{"formula": "HfO2", "sg": "Pca21", "case": "W migration by the interstitial mechanism, path: the lowest for long-range travel along one line, charge +2", "xc": "PBEsol", "remark": "not checked against measurements", "E_mig [eV]": 2.83, "ΔVm (> 0 if the migration barrier rises under compression) [Å3]": -2.5, "dE_m/dε for in-plane biaxial strain, (001) plane (ε > 0 in tension) [meV/%]": 168, "change in migration barrier per unit tensile strain, uniaxial stress along [100] [meV/%]": -10}